{"formula": "filled skutterudite EuP12Ru4", "case": "Os_Ru center, 1 in every 8 substituted", "xc": "SevenNet-0 (machine-learned potential)", "substitution energy [eV]": 0.25}
{"formula": "MgAg2", "sg": "Immm", "xc": "EAM (force field)", "remark": "doubtful: it relaxed to a cell whose proportions differ from the given one's by over 8%; without LO-TO splitting", "top optical phonon [cm-1]": 264}
{"formula": "MoOS", "sg": "No. 216", "xc": "SevenNet-0 (machine-learned potential)", "volume [Å³/atom]": 13.3}
{"formula": "calcium zinc antimonide (CaZn2Sb2)", "sg": "No. 164", "case": "(10-11)-oriented surface, slab thickness = 10.4 Å", "xc": "r2SCAN", "electron affinity [eV]": 3.52}